Within HSE06, Fe on Ti's site in anatase TiO2 in I41/amd (net spin 3 μB at charge +1 and 4 μB at charge 0) (remark: the same atoms are lower as another defect) is found to have a mass-weighted structural difference ΔQ = (Σ mi ΔR_i²)^½ between charge states +1 and 0 of 1.46 amu^½ Å and a max. atomic displacement, +1/0 of 0.11 Å.
the reaction Ni(tmeda)Cl2* → NiCl2* + tmeda* on Al/Ni-terminated NiAl(110) precovered with 3.0 CH3CH(CH2)CH3 per nm² (1.64 nm² cell, tmeda: tetramethylethylenediamine) was studied in RPBE//rev-vdW-DF2 (remark: the path may rise further; any barrier to entering the layer is left out; only an estimate, as no saddle converged; may be bound too weakly, as this method favours another spin), where its transition-state energy relative to the gas-phase reactant equals 2.07 eV.
Within HSE06, Ga(P) in GaP (charge 0, spin 1, about C3v symmetry, nucleus: Ga with 4 Ga at 2.35 to 2.50 Å, part of the defect and with the most spin) (remark: the ground state is unsure) is found to have a Voronoi spin population of the atom of 0.547 electrons, a l = 0 projected spin population in the atom's PAW sphere of -0.002 electrons, a p-projected spin magnetization within the atom's PAW sphere of 0.467 electrons and a d-orbital spin population in the atom's PAW sphere of 0.025 electrons.
Within PBE0-D3(BJ) on r²SCAN+rVV10 geometries, one CH4 molecule in glassy GeSe₂ (at the limiting aperture of a single model cell, centered 1.84 Å from the closest atom of the undeformed glass, with a nearest contact of 2.52 Å from diffusant H to network Se) (remark: not checked against measurements; a learned potential made the glass; the gas only turns or shifts at the saddle; the barrier is only a lower bound for its path; a lower path may be missing) is found to have a permeation energy barrier ΔE_perm (top of the easiest pathway through the glass, with the free gas as zero) of 0.90 eV.
Within r²SCAN with HSE06 band edges, Mo(Al) in rhombohedral LaAlO₃ in R3̄c (remark: less sure for a partly filled d or f shell; r2SCAN misplaces the host's 4f levels; the host's gap may be too narrow) is found to have a (+3/+2) defect level above the top of the valence band of 2.35 eV, a (+3/+2) defect level below the bottom of the conduction band of 2.97 eV, a (+2/+1) defect level above the top of the valence band of 2.85 eV, a (+2/+1) defect level below the bottom of the conduction band of 2.47 eV, a (+1/0) defect level above the top of the valence band of 3.39 eV and a donor ionization energy (+1/0) of 1.93 eV.
Within r2SCAN, an ordered alloy with Ag on 1 of 16 Ru sites in Ru in P6₃/mmc (neutral Ru₁₅Ag supercell, space group P6̄m2, uniaxial tension along [0001], all other stress components relaxed) (remark: run without spin, though a magnetic state lies lower at the highest stress) is found to have an interatomic distance for the most elongated Ru–Ru neighbor pair under 10% tensile strain of 2.944 Å, an interatomic distance for the most elongated Ru–Ru neighbor pair under 12.5% tensile strain of 3.042 Å, an interatomic distance for the most elongated Ru–Ru neighbor pair under 15% tensile strain of 3.130 Å, an interatomic distance for the most elongated Ru–Ru neighbor pair under 17.5% tensile strain of 3.205 Å and an interatomic distance for the most elongated Ru–Ru neighbor pair under 20% tensile strain of 3.290 Å.
the reaction of SiF₃–N(CH₃)SiH₃ (model compound for SiCN) with HF and the H₃O⁺ ion that cleaves the Si–N linkage in water (1 M pre-complexed etchant, +3 explicit H2O, associative route) was studied in r²SCAN-D4/SMD//B3LYP-D4 (remark: this method missed its lab check; no saddle was found, so a constrained structure stands in for it), where its free energy of the third transition state (Si-N bond breaking) with respect to the isolated reactants at 25 °C equals 7.7 kJ mol⁻¹.
A nearest-neighbor Zr(La)–Si(La) pair in hexagonal La₂O₃ (charge +2, C1 but nearly Cs symmetry, local vibrational mode: the highest of 4 found about its light atoms, mainly a stretch of O-Si) was studied in r2SCAN, where its kinetic energy distribution (KED) fraction for the Si atom in the defect equals 0.47, its fractional contribution to the kinetic energy of the mode from one oxygen atom located 1.64 Å from the defect silicon equals 0.44, its fractional contribution to the kinetic energy of the mode from one oxygen atom located 1.66 Å from the defect silicon equals 0.05 and its polar angle θ of the displacement relative to c (defect Si) equals 67 °.
Within r2SCAN, an O atom (bonded to 2 Ga and 1 Zn; 2.95 Å from the defect) at an O vacancy (charge +2; the missing O was bonded to 3 Ga; nearest metals Ga at 1.9 Å, Ga at 2.8 Å, Ga at 2.9 Å, Ga at 3.1 Å and Ga at 3.6 Å) in amorphous gallium zinc oxide with an atomic Ga:Zn ratio of 5:1 (remark: such values missed their lab check; a learned potential made the glass; includes a lasting rearrangement of the glass) is found to have a ¹⁷O C_Q of 4.36 MHz and an electric field gradient asymmetry parameter of 0.61.
An ordered monolayer of the thiol C18H38S (R-SH → RS* + ½ H2, R = octadecyl) on bare WC(0001), ending in W (2-molecule cell, 5.47 molecules/nm²) was studied in r²SCAN+rVV10 on rev-vdW-DF2 geometries (remark: not checked against measurements), where its average reaction energy per adsorbate (uncoated surface and gas as reference, negative = favourable) equals -3.73 eV and its work function of the surface without the monolayer equals 5.15 eV.
Within HSE06 on r²SCAN geometries, an In atom (bonded to 5 O; 3.14 Å from the defect) at interstitial H (charge +1; as a hydroxyl; nearest metals In at 2.6 Å, In at 2.7 Å, In at 3.0 Å, In at 3.1 Å and In at 3.1 Å) in amorphous indium zinc oxide with an atomic In:Zn ratio of 2:1 (remark: such values missed their lab check, which had only other elements; a learned potential made the glass; includes a lasting rearrangement of the glass) is found to have a C_Q(¹¹⁵In) of 405 MHz.
Within r²SCAN with half a core hole, an O atom (neighbours Ga at 1.81 Å (which has 4 O), In at 2.13 Å (6 O), In at 2.20 Å (5 O), In at 2.63 Å (5 O); 2.5 Å from the defect) at an O vacancy (charge 0; the missing O was bonded to 2 In and 1 Ga; nearest metals Ga at 1.5 Å, In at 1.8 Å, In at 2.4 Å, Zn at 3.2 Å and Zn at 3.2 Å) in amorphous InGaZnO₄ cooled from the melt at 3 K/ps (smeared by 1 eV, energy axis anchored to the peak position measured for ZnO) (remark: such values missed their lab check; a learned potential made the glass) is found to have an O K-edge absorption onset at a cross section of 0.25 Mb of 531.62 eV, an O K-edge XAS centroid (528–548 eV) of 538.85 eV, a location of the 1st of 4 maxima in the O K-edge absorption cross-section of 533.6 eV, an E_peak (O K-edge XAS, 2nd of 4 peaks) of 535.3 eV, a hν at O K-edge XAS peak 3 of 4 of 538.5 eV and an O K-edge XAS peak position (4th of 4 peaks) of 540.7 eV.
Ge at the Σ13 (320) symmetric tilt grain boundary about [001] in fcc Cu (one solute per 0.69 nm² of boundary area) was studied in r2SCAN (remark: not checked against measurements), where its surface segregation energy from a substitutional site in bulk Cu, solute at its most stable site on either fracture surface (negative if bound) equals -0.98 eV.
A surface Hf atom (bonded to 7 O and F; 5.5 Å below the adsorbate-free surface's top heavy atom) beside intact adsorbed AlEt3 on fluorinated (1̄11) facet of m-HfO₂ (θ_F = 18.3 nm⁻²) (coverage 0.76 × 10¹⁴ cm⁻²) was studied in r²SCAN ΔSCF on r²SCAN+rVV10 geometries (remark: its lab check passed, but had no case like this; the surface is metastable, as it has a lower form; partly dissociated, with a bond stretched by over 18%; a bond of the surface opens; less sure for a transition metal in a compound), where its Hf 4f7/2 CLS relative to the substrate component equals 0.06 eV, its Hf 4f7/2 CLS in the initial-state approximation, relative to the substrate peak equals 0.10 eV and its Hf 4f7/2 final-state shift vs. the substrate line equals -0.04 eV.
Within HSE06, an O vacancy with 2 H atoms added near the interface between Al₂O₃ and cation-terminated In₀.₅Ga₀.₅As(001) (depth 0.1 Å in In₀.₅Ga₀.₅As from interface 1, upper cation-terminated In₀.₅Ga₀.₅As(001)/Al₂O₃ interface) (remark: one site in one model; the passivant doesn't stay bonded at the defect) is found to have a total spin magnetisation in charge state +3 of 1 Bohr magnetons and a maximum Hirshfeld spin moment on a single atom (Ga), charge state +3 of 0.18 Bohr magnetons.
The etch step (*N)2(*NH)SiBr + H2O(g) → (*N)2(*NH)Si(OH) + HBr(g) (H2O replacing Br) on β-Si3N4(0001) with 6.0 NH2 and 6.0 NH per nm² (1.50 nm² cell) was studied in rev-vdW-DF2//r²SCAN+rVV10 (remark: r2SCAN+rVV10 missed its lab check on barriers; the saddle may be that of another motion), where its E(TS) − E(adsorbed reactants) equals 1.38 eV, its transition-state energy relative to the separated reactants equals 0.93 eV and its reverse barrier from the adsorbed products equals 1.29 eV.
Within optB88-vdW//rev-vdW-DF2, the reaction SiH2Cl2* → SiH2Cl* + Cl* on Si-terminated Mo3Si(110) precovered with 8.9 Cl per nm² (1.35 nm² cell) (remark: not checked against measurements; it may split as it lands; the layer rearranges into a higher form than its reference, and a lower one may exist) is found to have an energy of reaction with all species adsorbed separately of 2.12 eV.
Within RPBE//rev-vdW-DF2, the reaction Rh(EtCp)(cod)* → Rh(EtCp)* + cod* on Rh(111) precovered with 1.3 (EtCp) per nm² (1.57 nm² cell, cod: 1,5-cyclooctadiene) (remark: DFT didn't follow the whole path; the reactant is unbound in this method, so this means little) is found to have a reaction barrier measured from the adsorbed reactant of 2.06 eV.
Interstitial Ga at the 90° Shockley partial in Si in Fd-3m (Burgers vector 1/6⟨112⟩, line along ⟨110⟩, glide plane (111), core structure: glide set, with the single-period reconstruction, one defect per 15.4 Å of line) was studied in r2SCAN, where its nearest-neighbour distance of Ga in the bulk, charge state +1 equals 2.48 Å and its net charge on the gallium atom from Löwdin population analysis, for the bulk defect with total charge +1 equals -0.04 e.
An ordered monolayer of the aminosilane C22H49NSi (O-H* + R-SiMe2(NMe2) → O-SiMe2R* + HNMe2, R = octadecyl) on hydroxylated wurtzite ZnO(0001), with 5.6 bridging OH per nm² (1-molecule cell, 2.77 molecules/nm²) was studied in rev-vdW-DF2 (remark: this kind of calculation missed its lab check; the polar slab has an unscreened field), where its monolayer height, measured from the uncoated surface's highest atom to the molecules' highest atom with H omitted equals 14.4 Å.
Na-doped monoclinic Hf₀.₅Zr₀.₅O₂ (P21/c) with Na on 6.25% of cation sites and charge-compensating vacancies on 4.69% of O sites (no applied stress, one SQS realization with cell contents Hf₁₅Zr₁₅Na₂O₆₁) was studied in LDA (remark: not checked against measurements), where its computed band gap (counting any defect levels) equals 3.59 eV.
A C atom (in C4H10Ga; bonded to 2 H, C and Ga; one of 2 alike) of reacted GaEt3 (split into C4H10ClGa (with Cl from the slab, on Cl) and C2H5 (on Ge)) on Si₀.₅Ge₀.₅(100)-2×1 with 1 ML of Cl (one on every dimer atom) (coverage 0.82 × 10¹⁴ cm⁻²) was studied in PBEsol ΔSCF on r²SCAN+rVV10 geometries (remark: not checked against measurements; one random arrangement of the alloy; other products may be lower), where its core-level C 1s binding-energy shift relative to C bonded to 2 H, C and Ga in gaseous GaEt3 equals -0.41 eV.
Within r²SCAN+rVV10, a shorted capacitor of polar (Pca21) HfO2 (001) between Mo(110) electrodes (8 cation planes thick, bcc Mo strained to fit the film, abrupt single-domain model, polarization counted from cubic fluorite, with 1/2 O added for each outermost cation at its top interface, at the bottom electrode) (remark: this method missed its lab check; includes any change in the interface's bonding) is found to have an electron barrier change ΔΦn upon polarization switching (away from the electrode minus toward it) of -0.55 eV and an eff. screening length of -0.043 Å.
Within HISS, oxygen interstitial near the heterointerface of an amorphous HfO₂ film on amorphous SiO₂ (within amorphous HfO₂, 3.4 Å off interface 2, attached to 2 O in charge state q = +2, to 4 Hf in charge state q = -2, electron chemical potential at the VBM of a-HfO₂, O₂ molecules as reference) (remark: one site in one model; its depth differs with its charge; not checked against measurements) is found to have an E_form(q = +1) of 0.36 eV.